Computed values

Crystal	Case	Theory	Remark	Lowest-formation-energy charge state with the Fermi level at the valence band edge of 4H-SiC [e]	Equilibrium charge state at E<sub>F</sub> = E<sub>C</sub> in 4H-SiC [e]
V_C close to the interface between nitrided SiO<sub>2</sub> and the polar faces of 4H-SiC	6.4 Å into the 4H-SiC from interface 1, the Si face, (0001), of 4H-SiC against nitrided SiO2, at a site bonded to 4 Si	HISS	one site in one model; shallow levels aren't counted	2	-2